With r2SCAN+U, we obtain for Ba3Fe2AlO9 (P-3m1) an interband ε2 (0.5 eV) of 10, an interband ε2 (0.75 eV) of 8.3, an interband ε2 (1 eV) of 8.2, an interband ε2 (1.25 eV) of 11, an interband ε2 (1.5 eV) of 8.1 and an interband ε2 (2 eV) of 3.4.
With r2SCAN meta-GGA, we obtain for the Ba-Mg-Ag compound Ba5Mg4Ag4 (I4/m) an interband ε2 (3 eV) of 6.5 and an interband ε2 (5 eV) of 2.9.
With r2SCAN+rVV10, we obtain for LaTeS (P4/nmm) an interband ε2 (3 eV) of 3.4 and an interband ε2 (5 eV) of 10.
With r2SCAN meta-GGA, we obtain for YAu8Ga2 (C2/m) an interband ε2 (3 eV) of 9.4 and an interband ε2 (5 eV) of 5.9.
Calculations on Y3Mg3RhZn2 (P-62m) with r2SCAN meta-GGA yield an interband ε2 (0.5 eV) of 53, an interband ε2 (0.75 eV) of 50, an interband ε2 (1 eV) of 41, an interband ε2 (1.25 eV) of 18, an interband ε2 (1.5 eV) of 14 and an interband ε2 (2 eV) of 14.
Calculations on Nb5VRu2 (I4/mmm) with r2SCAN meta-GGA yield an interband ε2 (3 eV) of 20 and an interband ε2 (5 eV) of 16.
With r2SCAN meta-GGA, we obtain for Ca3Pd3Zn2 (Cmcm) an interband ε2 (0.5 eV) of 76, an interband ε2 (0.75 eV) of 56, an interband ε2 (1 eV) of 31, an interband ε2 (1.25 eV) of 27, an interband ε2 (1.5 eV) of 21 and an interband ε2 (2 eV) of 11.
With r2SCAN meta-GGA, we obtain for the La-Pd-Pt-Ga compound LaPdPt2Ga2 (Cmmm) an interband ε2 (0.5 eV) of 43, an interband ε2 (0.75 eV) of 36, an interband ε2 (1 eV) of 33, an interband ε2 (1.25 eV) of 21, an interband ε2 (1.5 eV) of 14 and an interband ε2 (2 eV) of 12.